Formula; Space group; Theory; Result
La2Bi2O4I3Br; I4mm; optB88-vdW; E_form -2.28 eV per atom
Ni-Co-Sn compound Ni₅Co₂Sn; I4/mmm; SevenNet-0 (machine-learned potential); B0 183 GPa